First-principles data

Formula, System, Method, Remark, Initial-state Zn 1s core-level binding energy shift relative to the Zn average in the defect-free film [eV], Initial-state zinc 1s core-electron binding energy minus that of the same atom without the defect [eV]
amorphous InGaZnO₄ cooled from the melt at 3 K/ps, "Zn atom (with a share of the trapped electrons; neighbours O at 2.01, 2.01 and 2.01 Å; nearest metal In at 2.57 Å; 4.3 Å from the defect) at interstitial H (charge -1; as a hydroxyl; nearest metals Ga at 2.4 Å, In at 2.4 Å, Zn at 2.4 Å, In at 2.7 Å and Ga at 3.4 Å)", DFT-r2SCAN, "not checked against measurements; a learned potential made the glass; metals trap two of the electrons, and in HSE06 such forms are almost never as stable as charge +1; includes a lasting rearrangement of the glass; without the cell's charged background, about 0.2 eV higher per unit of positive charge; with the core hole its sign may differ", 0.73, 0.51